First-principles data

Pd₂InHf (P4/mmm, No. 123), in the unit cell of Pd₂InAl by LDA -> average DOS within approximately ±0.2 eV of the Fermi level 0.680 states/eV per atom, mean magnitude of the group velocity on the Fermi surface 4.555 10⁵ m/s
B2 MnRh, under biaxial strain of +2.4% in the (110) plane, other dimensions fixed by r2SCAN+rVV10 -> average DOS within approximately ±0.2 eV of the Fermi level 0.971 states/eV per atom, mean magnitude of the group velocity on the Fermi surface 3.661 10⁵ m/s, spin polarisation of the electronic states near the Fermi level 60.46 %, highest spin magnetic moment among all atomic sites 3.796 μB, energy relative to the unstrained structure 20.09 meV/atom, mean in-plane stress (negative in compression) 8.807 GPa; vs lab value: unstrained MnRh (tetragonal CuAu (L1_0) type, P4/mmm): ordered moment 2.3 μB (for Mn, 77 K, neutron diffraction)
Mg₂LaCu₂ (I4/mmm, No. 139) by PBEsol -> average DOS within approximately ±0.2 eV of the Fermi level 0.655 states/eV per atom, directionally averaged bare plasma frequency 5.280 eV, ab-plane unscreened plasma frequency 5.283 eV, c-axis Drude plasma frequency 5.275 eV, ⟨ρλ⟩ (orientational average) 10.60 10⁻¹⁶ Ω m², ρλ figure of merit for basal-plane transport 10.75 10⁻¹⁶ Ω m²
La3In2 (Immm) by PBEsol -> average DOS within approximately ±0.2 eV of the Fermi level 0.876 states/eV per atom, shear modulus (VRH average) 21.58 GPa, Hill-averaged Young's modulus 56.16 GPa, VRH Poisson's ratio 0.301, polycrystalline longitudinal sound velocity 3.282 km s⁻¹, S-wave velocity of the polycrystalline material 1.751 km s⁻¹
Sc2PdGa3 (P3m1) by r2SCAN+SOC -> average DOS within approximately ±0.2 eV of the Fermi level 0.528 states/eV per atom
AgAl5 (Pmmm) by LDA (remark: doubtful) -> average DOS within approximately ±0.2 eV of the Fermi level 0.327 states/eV per atom
Ni₂Ge (P6₃/mmc, No. 194), +0.5% (11-20) biaxial strain by LDA -> average DOS within approximately ±0.2 eV of the Fermi level 0.613 states/eV per atom
C54 TiGe₂ by LDA -> average DOS within approximately ±0.2 eV of the Fermi level 0.372 states/eV per atom